formula	system	theory	remark	result
a-InGaZnO$_{4}$ model prepared by cooling at 3 K/ps	O atom (neighbours Ga at 1.82 Å (which has 4 O), Zn at 2.04 Å (4 O), In at 2.15 Å (5 O); 4.0 Å from the defect) at an O vacancy (charge 0; the missing O was bonded to 2 In and 1 Zn; nearest metals Zn at 1.6 Å, In at 1.9 Å, In at 1.9 Å, Ga at 3.3 Å and Zn at 3.6 Å), 1 eV line broadening, absolute energy scale set by the measured peak of ZnO	r²SCAN with half a core hole	not checked against measurements; a learned potential made the glass	X-ray absorption cross section at the single peak of the oxygen K edge 1.09 Mb
a-InGaO (In:Ga = 1:5)	O atom (neighbours Ga at 1.85 Å (which has 5 O), Ga at 1.88 Å (5 O), Ga at 1.94 Å (4 O); 2.62 Å from the defect) at an O vacancy (charge 0; the missing O was bonded to 3 Ga; nearest metals Ga at 1.5 Å, Ga at 1.6 Å, Ga at 2.1 Å, Ga at 3.3 Å and Ga at 3.4 Å), 1 eV line broadening, absolute energy scale set by the measured peak of ZnO	r²SCAN with a full core hole	not checked against measurements; a learned potential made the glass	σ$_{peak}$ (O K-edge absorption, 1st of 5 peaks) 0.90 Mb; O K-edge absorption cross section at the 2nd of 5 peaks 1.09 Mb; O K-edge NEXAFS cross section at the 3rd of 5 maxima 0.64 Mb; O K-edge XAS peak cross-section (peak 4 of 5) 0.58 Mb; O K-edge XAS peak cross-section (peak 5 of 5) 0.61 Mb